| Formula | Symmetry | System | Method | Remark | Result |
|---|---|---|---|---|---|
| polar orthorhombic (space group No. 29) HfO2 co-substituted with Y (6.25% of cation sites) and Gd (6.25% of cation sites) plus compensating O-site vacancies (3.12% of O sites) | - | fully relaxed Hf28Y2Gd2O62 supercell, one special quasi-random structure | LDA | not checked against measurements | Hill average of the bulk modulus, KH 219 GPa; Hill shear modulus, GH 91 GPa |
| amorphous SiO2 surface bearing 1.4 free OH groups per square nanometer | - | etch step (*O)3SiF + HF(g) + HF(g) → (*O)2SiF2 + *OH + HF(g) (HF breaking the Si-O back bond, with a second HF as the proton's relay), 1.45 nm² slab cell, reaction at the Si with starting bonds of 1.58 Å to F and 1.62, 1.64 and 1.66 Å to O, of which the 1.66 Å one is cleaved | HSE06-D3(BJ)//r2SCAN+rVV10 with a ωB97M-V cluster correction | r2SCAN+rVV10 missed its lab check on barriers; one patch of a glass that a learned potential made; one site of one small amorphous model; the surface is metastable, as it has a lower form | ETS (relative to separated reactants) -0.07 eV; E(TS) − E(adsorbed products) 2.09 eV |
| gas-phase reaction Bi(OEt)3 + NH3 → Bi(NH2)(OEt)2 + EtOH | - | - | transition-state theory on r2SCAN-D4//PBE0-D3(BJ) | not checked against measurements; the saddle lies below the separated products; the barrier from the reactants' complex may be much higher | log10 of the reaction frequency per molecule (s⁻¹) in 100 Pa of co-reactant at 200 °C -0.8; log10 of the reaction frequency per molecule (s⁻¹) in 100 Pa of co-reactant at 300 °C -0.3; log10 of the reaction frequency per molecule (s⁻¹) in 100 Pa of co-reactant at 400 °C 0.0 |
| a-In–Ga–Zn–O with cation ratio In:Ga:Zn = 2:1:1 | - | O atom (neighbours Zn at 1.93 Å (which has 4 O), Zn at 1.95 Å (4 O), In at 2.14 Å (6 O), Ga at 2.16 Å (5 O); 3.12 Å from the defect) at an O vacancy (charge 0; the missing O was bonded to 1 Ga and 2 Zn; nearest metals Ga at 1.6 Å, Zn at 1.6 Å, Zn at 2.8 Å, Zn at 3.0 Å and Zn at 3.3 Å) | r2SCAN | not checked against measurements; a learned potential made the glass; with the core hole its sign may differ | initial-state O 1s core-level binding energy shift relative to the O average in the defect-free film -0.21 eV; O 1s BE shift (initial state only, same atom, defective minus pristine) 0.58 eV |
| CoCl2(10-14) | - | top Co atom (originally bonded to 5 Cl) carrying 2 Br (the surface has 2 Cl fewer), 1.49 nm² cell | r2SCAN+rVV10 | - | Bader net atomic charge (NAC) of Co 1.15 e; total Bader charge on the ligands -1.06 e; distance the Co atom is displaced outwards 0.03 Å; minimum Co-surface bond length 2.31 Å; number of unbroken bonds between the Co atom and the surface 3 |
| the gas-phase reaction PMe2(nPr) → PMe2 + nPr | - | - | a collision-limit estimate on PBE0-D3(BJ) | not checked against measurements | log10 of an upper bound on the high-pressure rate constant in s⁻¹ at 200 °C -11.8; log10 of an upper bound on the high-pressure rate constant in s⁻¹ at 300 °C -6.3; log10 of an upper bound on the high-pressure rate constant in s⁻¹ at 400 °C -2.4 |
| hydroxylated m-ZrO2(-111) with 4.5 bridging OH/nm² | - | reaction O-[C3H9Si]* + HfCl4 → O-HfCl3* + [C3H9Si]Cl at a full inhibitor layer of (dimethylamino)trimethylsilane (bound by SiMe3(NMe2) + H* → SiC3H9* + C2H7N; 3.0 per nm²), 1.33 nm² surface unit cell, gas-phase pressure of 10 Pa | transition-state theory on rev-vdW-DF2//r2SCAN+rVV10 | not checked against measurements; from a constrained structure, not a true saddle; the top may be a constrained point on the way into the layer; with estimated vibrations | log10 of the net turnover frequency in s⁻¹ at 150 °C, neglecting competing reactions -9.7; log10 of the net turnover frequency in s⁻¹ at 250 °C, neglecting competing reactions -7.8; log10 of the net turnover frequency in s⁻¹ at 350 °C, neglecting competing reactions -6.5 |
| low-density amorphous InGaZnO4 (4.75 g/cm³) | - | O atom (bonded to 1 Ga and 2 Zn; to 1 In, 1 Ga and 2 Zn without the defect; 2.28 Å from the defect) at interstitial H (charge -1; as a hydroxyl; nearest metals Ga at 2.5 Å, Zn at 2.5 Å, Ga at 2.9 Å, Zn at 2.9 Å and Zn at 3.2 Å) | LAK on r2SCAN geometries | such values missed their lab check; a learned potential made the glass; metals trap two of the electrons, and in HSE06 such forms are almost never as stable as charge +1; includes a lasting rearrangement of the glass | ¹⁷O quadrupolar coupling constant C_Q 4.40 MHz |
| polar o-phase (Pca21) Hf0.5Zr0.5O2 (001) film with 8 layers of metal ions and vacuum on both sides | - | polar axis along c, alternating Hf/Zr layers, uptake of 2 H2O per 26 Å² on each face, face polarity labels taken from the as-cut slab | r2SCAN+rVV10 | this method missed its lab check; the film left that phase as it relaxed, and what it became depends on the search; rough, as the bare film leaves this phase | average adsorption energy E_ads per H2O molecule, referenced to the clean slab (negative if favourable) -1.765 eV |
| α-Al2O3 | R-3c, no. 167 | silicon–vacancy defect pair (Si_Al–V_O), most stable configuration of each charge state | HSE06 | not checked against measurements | double acceptor level (-/2-) above Ev 6.91 eV; dε(-1/-2)/dP, referenced to the VBM 33 meV/GPa; linear pressure coefficient of E_CBM − ε(-1/-2) 18 meV/GPa |
| breaking of the germanium–germanium bond in GeH(SiH3)2-GeH3 (a molecular model of SiGe) by the HF2⁻ ion in water | - | explicit solvation by 3 extra waters, 1 molar etchant, direct channel, not via an adduct | r2SCAN-D4/SMD//B3LYP-D4 | this method missed its lab check | G(reactant complex) − G(separated reactants) at 25 °C 27.9 kJ mol⁻¹; Gibbs free energy change from the isolated reactants to the first transition state, where the germanium–fluorine bond forms and the germanium–germanium bond breaks, at 25 °C 169.2 kJ mol⁻¹; Gibbs free energy of the intermediate (bond cleaved, new group on the central atom) relative to the separated reactants at 25 °C 148.5 kJ mol⁻¹; G_rel of the product complex (25 °C, reference: infinitely separated reactants) 50.5 kJ mol⁻¹ |
| aqueous conversion of [Ru(C2H5O7P2)(H2O)4] (octahedral, doublet, ligand bound by 2 phosphoryl O, protonated at alcohol O and phosphoryl O) to [Ru(C2H5O7P2)(H2O)4] (octahedral, doublet, ligand bound by 1 alcohol O and 1 phosphoryl O, protonated at phosphoryl O ×2) | - | ligand, in any protonation state: 1-hydroxyethane-1,1-diphosphonate | ωB97M-V/SMD//B3LYP-D4 with no outer waters | not checked against measurements | ΔG° at 25 °C 2.6 kJ mol⁻¹ |